Q: What does r2SCAN meta-GGA give for a (103)-oriented Ba₂MgF₆ surface [I4/mmm]?
A: The surface energy σ is 0.52 J m-2.

Task: estimate the r2SCAN meta-GGA result for Mn2Fe7 [P-3m1].
Answer: average formation energy E_f for a vacancy set 1.11 eV

Q: What does r2SCAN meta-GGA give for Bi2O2S [Pnnm]?
A: The incompressibility is 57 GPa.

Task: estimate the PET-MAD, on structures that it relaxed and DFT didn't result for a (101̄2)-oriented YMgNi₂Sn₂ surface [P3̄m1] (remark: on (10−12), nearest to Ni and Y).
Answer: energy barrier for dissociating gaseous NH₃ on the surface from a machine learning force field (MLFF), with structures optimised by the same model 0.18 eV, energy barrier for NH₃(ads) dissociation from a machine learning force field (MLFF), with structures optimised by the same model 1.22 eV and transition-state energy for NH₃ dissociation (MLIP energies and geometries) 0.18 eV

Q: What does r2SCAN meta-GGA give for the (111) surface of Dy2Rh3Si5 [C2/c]?
A: The surface energy σ is 1.56 J m-2.

Task: estimate the G₀W₀@r2SCAN, before the exciton result for AgMg₂InSe₄ [Pmn2₁].
Answer: calculated G0W0 band gap without excitonic effects 2.65 eV

Q: What does r2SCAN meta-GGA give for SrLu₂Se₄ [Pnma]?
A: The incompressibility is 59 GPa.

Task: estimate the r2SCAN0 result for Mg7Sc16SbO32 [P-43m].
Answer: calculated E_g 0.00 eV